Computed values

Formula, Symmetry, System, Functional, low-frequency dielectric constant, lab value
monoclinic YNbO₄, -, +0.75% strain applied along the [001] axis, DFT-PBEsol, 20.9, -
YGa2N3, P3m1, -, DFT (r2SCAN), 12.5, -
gamma-Ge₃N₄, -, -, DFT-PBE, 16.3, Ge3N4 (phase not stated): static permittivity 6.5 (film)
hydrophilite (CaCl₂), -, -, DFT-PBEsol, 7.2, static permittivity 10.5 (deformed rutile)